First-principles data

- La3Cu2 [R-3], (11-20) surface: DFT (r2SCAN) surface energy per unit area 0.9 J m-2
- CuMg3Sc4 [P4/mmm]: isotropic Eliashberg theory in PBEsol superconducting transition temperature from isotropic Eliashberg theory 0.2 K